bromine adatom on Si-terminated TaSi₂(10-12) bearing 15.7 preadsorbed Si atoms per square nanometre, 1.53 nm² of surface per periodic cell | rev-vdW-DF2 (remark: the surface itself rearranges; the layer rearranges into a lower form than its reference; the layer has a lower arrangement that the search missed; the layer is metastable) | d_min(Br–Si), adsorbate Br to surface Si 2.27 Å